Calculated properties

Crystal; Symmetry; Method; Result
ScZr2Ni; Cmcm; DFT (r2SCAN); "ħω_p (intraband, unscreened) 2.82 eV; smallest principal value of unscreened ħω_p 2.50 eV; lowest plasmon energy 15.49 eV; Q_LSP (−ε′/ε″) at 633 nm 0.13; opaque-surface solar absorptance α_sol 39 %; luminous transmittance T_lum for a 10 nm thin film 19 %"
Sc2IrPtGa4; Amm2; DFT (r2SCAN); "interband part of Im ε(ω) at a photon energy of 3 eV 13; interband part of Im ε(ω) at a photon energy of 5 eV 9.3"
Li2TaNbRu2Ge2; P-4m2; r2SCAN shifted to the HSE06 gap; "refractive index perpendicular to the c axis at 589 nm 6.47; nc(589 nm) 6.46"
BaSrAu2Bi2; P-3m1; r2SCAN+rVV10; "Bi 6p PDOS per atom integrated over occupied states 4.4; occupied Bi 6p band center relative to the Fermi level -2.67 eV"